Computed values

Crystal	Symmetry	System	Theory	Remark	Result
gas-phase dissociative ionization e⁻ + allyl → CH2=C=CH2 + H⁺ + 2 e⁻	-	parent molecule: allyl radical	CCSD(T)//ωB97X-D3(BJ)	not checked against measurements	thermochemical threshold energy at 0 K 16.00 eV
wurtzite-type Al0.67Sc0.33N(0001) capacitor with Ti-terminated TiN(111) electrodes at zero bias	-	6 cation planes thick, ordered alloy with zigzag chains of the rarer cation, rock-salt TiN strained to fit the film, abrupt single-domain model, planes counted from the interface that the polarization points away from	r2SCAN+rVV10	not checked against measurements; the electrode is strained by up to 5.6%	out-of-plane polar cation-anion offset in cation plane 1 0.64 Å; out-of-plane polar cation-anion offset in cation plane 2 0.54 Å; out-of-plane polar cation-anion offset in cation plane 3 0.55 Å; out-of-plane polar cation-anion offset in cation plane 4 0.55 Å; out-of-plane polar cation-anion offset in cation plane 5 0.54 Å; out-of-plane polar cation-anion offset in cation plane 6 0.57 Å
GeH3-H oxidation at the Ge-H bond (oxidant: AcOOH, solvent: water)	-	3 further explicit waters, etchant at 1 mol/L, one-step oxidation	ωB97M-V/SMD//B3LYP-D4	this method missed its lab check; the change with temperature is unreliable; B3LYP-D4 and ωB97M-V disagree, so the saddle may be misplaced; probably too high, as this functional overestimates saddles with a long O-O bond; ωB97M-V's barriers for Ge and SiGe are far above those from measured etch rates	Gibbs energy barrier at 80 °C (largest rise from the reactants or any minimum reached first) 143.2 kJ/mol; log10 of the Eyring rate per bond in s⁻¹ (80 °C, 1 mol/L of etchant) -8.3
cubic Rh	No. 225	-	r2SCAN	not checked against measurements	bulk ballistic conductance per area at 300 K (along [1-21]) 2.31 ×10¹⁵ S/m²